Formula	Symmetry	Case	Functional	Remark	Result
Y8CP3S4	No. 166	La_Y (next to 1 C, 2 P and 3 S), 1 in 16	r²SCAN	-	mean density of states in a window of roughly ±0.4 eV centred on E_F 0.267 states/eV per atom
BaHfAu2Ga2	P-6m2	(11-20) surface, 8.9 Å film	WC	doubtful: it includes the strain energy of another functional's geometry	specific surface energy 1.41 J m-2
Ba2ZrS2Te2	No. 139	Te_i^×, 35-atom cell	HSE	-	computed maximum bandgap in the neighbourhood of the Fermi energy 0.801 eV; computed energy separation between the highest filled and lowest empty states 0.801 eV
Zr2AlFe7Au2	Cmm2	close pair	r²SCAN	-	minimum Al–Al separation 2.573 Å
La4SbP2Se	P2/m	C substituting for P (site 1 of 2), 1 in 8	GGA-PBEsol	-	mean density of states in a window of roughly ±0.4 eV centred on E_F 0.287 states/eV per atom
Ba2CaBiO6	No. 148	(11-20) slab, 9.2 Å film	r²SCAN+D3(BJ)	-	E_vac − E_F 6.18 eV
VCo7	No. 225	neutral vanadium-on-cobalt antisite (next to 12 Co), 32-atom cell, Co-rich	r²SCAN+rVV10	doubtful	formation energy E_f -0.39 eV
CsCl-type VRu	-	Mo_Ru, 1 in 16	SOGGA	-	mean density of states in a window of roughly ±0.4 eV centred on E_F 1.339 states/eV per atom